Computed values

| Formula | Symmetry | Theory | Remark | Formation energy [eV per atom] |
|---|---|---|---|---|
| Cd2SrAs2 | P-3m1 | PBEsol | - | -0.62 |
| Ga2Ge2Te5 | P-3m1 | LDA | doubtful: it includes the strain energy of another functional's geometry | -0.08 |
| Ni6PtMn | P4/mmm | PBE | - | -0.08 |
| TaHfW2N4 | Cm | rSCAN | doubtful: it includes the strain energy of another functional's geometry | -1.00 |
| NiCo4Fe5 | Cmmm | PET-OMat-S (machine-learned potential) | - | -0.03 |
| CuAg | P4/mmm | PET-OMAD-S (machine-learned potential) | - | 0.10 |
| Nb3TaP4 | Pmm2 | r2SCAN | - | -1.08 |
| FeBi2RuO6 | C2/m | r2SCAN | doubtful: it includes the strain energy of another functional's geometry | -1.14 |